{"formula": "Ba4SeS2Te", "sg": "Pmmm", "xc": "DD-r²SCANH", "theoretical min. direct gap [eV]": 3.320}